First-principles data

DFT (r2SCAN) predicts that TiAuGa (F-43m) has a density of 9.438 g/cm³, a mean distance to the nearest neighbour of 2.619 Å, a lattice constant a of 6.049 Å and a mean distance from the Ti site to its 4 nearest neighbours of 2.619 Å.
DFT (r2SCAN) predicts that InGa4BAs6 (P3m1) has a density of 5.328 g/cm³, a mean distance to the nearest neighbour of 2.379 Å, a lattice constant a of 3.964 Å, a lattice constant c of 19.56 Å and a mean distance from the As site to its first shell of neighbours of 2.436 Å.
DFT (r2SCAN) predicts that NiAg2Si (I4/mmm) has a density of 8.698 g/cm³, a mean distance to the nearest neighbour of 2.667 Å, a lattice constant a of 3.772 Å, a lattice constant c of 8.118 Å and a mean distance from the Ag site to its 12 nearest neighbours of 2.736 Å.
DFT (r2SCAN) gives trigonal CsGeSbBr₆ (P312, No. 149) a density of 3.588 g/cm³, a mean distance to the nearest neighbour of 2.911 Å, a lattice constant a of 7.227 Å, a lattice constant c of 8.255 Å and a mean distance from the Ge site to its 6 nearest neighbours of 2.819 Å.
DFT (PBEsol) gives LaAg (Cmcm) a density of 7.529 g/cm³, a mean distance to the nearest neighbour of 3.055 Å, a lattice constant a of 3.932 Å, a lattice constant b of 11.44 Å, a lattice constant c of 4.839 Å and a mean distance from the La site to its 7 nearest neighbours of 3.207 Å.
DFT (r2SCAN) predicts that LaFeGa5 (P4/mmm) (remark: not the ground state; doubtful) has a density of 6.915 g/cm³, a mean distance to the nearest neighbour of 2.651 Å, a lattice constant a of 4.310 Å, a lattice constant c of 7.023 Å and a mean distance from the Fe site to its 8 nearest neighbours of 2.492 Å.
DFT (PBEsol) predicts that hexagonal IrCe (P6₃/mmc, No. 194) has a density of 12.31 g/cm³, a mean distance to the nearest neighbour of 2.832 Å, a lattice constant a of 4.287 Å, a lattice constant c of 5.631 Å and a mean distance from the Ce site to its 6 nearest neighbours of 2.848 Å.
DFT (r2SCAN) predicts that rhombohedral TaLiS₃ (R3c, No. 161) has a density of 4.925 g/cm³, a mean distance to the nearest neighbour of 2.365 Å, a lattice constant a of 6.280 Å, a lattice constant c of 16.82 Å and a mean distance from the S site to its 4 nearest neighbours of 2.518 Å.
DFT (PBEsol) predicts that rhombohedral SnPbY₂O₆ (R3̄, No. 148) has a density of 6.529 g/cm³, a mean distance to the nearest neighbour of 2.155 Å, a lattice constant a of 5.938 Å, a lattice constant c of 14.98 Å and a mean distance from the Y site to its 6 nearest neighbours of 2.295 Å.
DFT (r2SCAN) gives Zn4SSe2Te (Pmm2) a density of 5.164 g/cm³, a mean distance to the nearest neighbour of 2.448 Å, a lattice constant a of 4.048 Å, a lattice constant b of 4.049 Å, a lattice constant c of 11.36 Å and a mean distance from the Zn site to its 4 nearest neighbours of 2.475 Å.
DFT (r2SCAN) predicts that Ta3Rh (Pm-3n) has a density of 15.81 g/cm³, a mean distance to the nearest neighbour of 2.645 Å, a lattice constant a of 5.138 Å and a mean distance from the Rh site to its 12 nearest neighbours of 2.872 Å.
r2SCAN+rVV10 predicts that rhombohedral Hf₂S₃ (R3̄m, No. 166) has a density of 7.493 g/cm³, a mean distance to the nearest neighbour of 2.540 Å, a lattice constant a of 3.641 Å, a lattice constant c of 26.24 Å and a mean distance from the Hf site to its 6 nearest neighbours of 2.552 Å.
DFT (r2SCAN) predicts that tetragonal Mg₃Cu₂Rh (P4/mmm, No. 123) has a density of 5.569 g/cm³, a mean distance to the nearest neighbour of 2.686 Å, a lattice constant a of 3.126 Å, a lattice constant c of 9.244 Å and a mean distance from the Cu site to its 14 nearest neighbours of 2.885 Å.
DFT (r2SCAN) gives TiNbSi4 (P-1) a density of 4.805 g/cm³, a mean distance to the nearest neighbour of 2.491 Å, a lattice constant a of 5.039 Å, a lattice constant b of 5.041 Å, a lattice constant c of 7.112 Å and a mean distance from Nb to its 10 nearest neighbours of 2.688 Å.
DFT (PBEsol) predicts that orthorhombic Bi₂Li₉Sb (Immm, No. 71) has a density of 4.651 g/cm³, a mean distance to the nearest neighbour of 2.834 Å, a lattice constant a of 4.665 Å, a lattice constant b of 6.588 Å, a lattice constant c of 13.99 Å and a mean distance from Sb to its 8 nearest neighbours of 2.824 Å.
DFT (PBEsol) gives tetragonal AgCo₂La (P4/mmm, No. 123) a density of 9.305 g/cm³, a mean distance to the nearest neighbour of 2.791 Å, a lattice constant a of 4.221 Å, a lattice constant c of 3.651 Å and a mean distance from the La site to its 12 nearest neighbours of 2.856 Å.
DFT (r2SCAN) gives trigonal NaCsPH (P3m1, No. 156) a density of 2.830 g/cm³, a mean distance to the nearest neighbour of 2.235 Å, a lattice constant a of 5.103 Å, a lattice constant c of 4.888 Å and a mean distance from the Cs site to its 3 nearest neighbours of 3.124 Å.
DFT (r2SCAN) gives Zr6CuAg (Pm-3) a density of 7.199 g/cm³, a mean distance to the nearest neighbour of 2.799 Å, a lattice constant a of 5.493 Å and a mean distance from the Cu site to its 12 nearest neighbours of 3.062 Å.
DFT (r2SCAN) gives monoclinic In₂Cu₂SeSTe₂ (C2, No. 5) a density of 5.675 g/cm³, a mean distance to the nearest neighbour of 2.453 Å, a lattice constant a of 13.31 Å, a lattice constant b of 5.942 Å, a lattice constant c of 5.982 Å and a β of the conventional cell of 116.6 °.
hybrid DFT (HSE06) gives tetragonal B₂AsN (P4̄m2, No. 115) a density of 4.875 g/cm³, a mean distance to the nearest neighbour of 1.772 Å, a mean distance from N to its 4 nearest neighbours of 1.705 Å and a mean distance from As to its 4 nearest neighbours of 1.971 Å.
DFT (PBEsol) predicts that monoclinic Pt₂Sn₂S₂Te₅Se (Cm, No. 8) has a density of 7.912 g/cm³, a mean distance to the nearest neighbour of 2.596 Å, a lattice constant b of 7.822 Å, a lattice constant c of 8.702 Å, a β of the conventional cell of 128.4 ° and a mean distance from the Sn site to its first shell of neighbours of 2.621 Å.
DFT (r2SCAN) gives orthorhombic TiYLa₂ (Pmmm, No. 47) a density of 5.681 g/cm³, a mean distance to the nearest neighbour of 3.360 Å, a lattice constant a of 3.571 Å, a lattice constant b of 3.580 Å, a lattice constant c of 9.479 Å and a mean distance from the Ti site to its 12 nearest neighbours of 3.385 Å.
DFT (r2SCAN) predicts that rhombohedral PtRbF₆ (R3̄m, No. 166) (remark: doubtful: the cell's symmetry or starting geometry may have kept it from a lower structure) has a density of 5.070 g/cm³, a lattice constant a of 7.704 Å, a lattice constant c of 7.541 Å and a mean distance from the Rb site to its 12 nearest neighbours of 2.990 Å.
DFT (r2SCAN) gives cubic Ga₂Ba (Fd3̄m, No. 227) a density of 6.154 g/cm³, a mean distance to the nearest neighbour of 3.149 Å, a lattice constant a of 8.422 Å and a mean distance from the Ga site to its 6 nearest neighbours of 2.978 Å.